First-principles data

compound  space group  method  remark  result
BiCr$_2$AgBr$_8$  #97  DFT-HSE06  not the ground state  ρ 5.178 g cm⁻³; average nearest-neighbor distance 2.621 Å; unit-cell parameter a 7.118 Å; c 13.42 Å; mean first-shell distance at the Br site 2.533 Å
AlGa$_5$N$_6$  #65  GFN1-xTB (tight binding)  -  mean atomic volume 11 Å³ per atom